{"formula": "SiO2", "sg": "P3_121", "case": "α-quartz structure, in biaxial tension in (10-10), equal strains in the plane, free along its normal", "xc": "r2SCAN meta-GGA", "remark": "past the peak, where the crystal may have given way", "elastic strain energy per atom under a biaxial strain of 23% [meV atom⁻¹]": 668.1}
{"formula": "Ga2O3", "sg": "C2/m", "case": "β-gallia-type structure, axes b < c < a, β = 104°, in biaxial tension in (100), equal strains in the plane, free along its normal", "xc": "r2SCAN meta-GGA", "remark": "past the first instability in r2SCAN", "elastic strain energy per atom under a biaxial strain of 8% [meV atom⁻¹]": 90.7, "elastic strain energy per atom under a biaxial strain of 8.6% [meV atom⁻¹]": 103.2, "elastic strain energy per atom under a biaxial strain of 9% [meV atom⁻¹]": 111.2, "elastic strain energy per atom under a biaxial strain of 9.2% [meV atom⁻¹]": 116.4, "elastic strain energy per atom under a biaxial strain of 9.5% [meV atom⁻¹]": 121.3, "elastic strain energy per atom under a biaxial strain of 10% [meV atom⁻¹]": 130.8}